Calculated properties

According to r2SCAN, Ru (space group Fm-3m) (in shear on (111) along [1-10], other stresses relaxed) (remark: past the first instability in r2SCAN) has a min. phonon freq. (10.5% shear strain, small-supercell q-points, excl. Γ acoustic modes, imaginary if < 0) of -1.51 THz, a min. phonon freq. (14% shear strain, small-supercell q-points, excl. Γ acoustic modes, imaginary if < 0) of -2.86 THz and a min. phonon freq. (21% shear strain, small-supercell q-points, excl. Γ acoustic modes, imaginary if < 0) of -5.07 THz. At the r2SCAN level, Ag<sub>3</sub>Sn (space group Pmmn, orthorhombic) (D0a, b < c < a, (010)[001] shear, other stress components relaxed) shows a min. phonon freq. (9.6% shear strain, small-supercell q-points, excl. Γ acoustic modes, imaginary if < 0) of 1.57 THz. At the r2SCAN level, CdTe (cadmium telluride) (space group F-43m, cubic) (stretched equally in all directions within (110), thickness unconstrained) (remark: past the first instability in r2SCAN) shows a lowest phonon frequency at 12% biaxial strain (small-supercell wavevectors, translational modes excluded, negative if imaginary) of -0.31 THz and a lowest phonon frequency at 14% biaxial strain (small-supercell wavevectors, translational modes excluded, negative if imaginary) of -1.09 THz.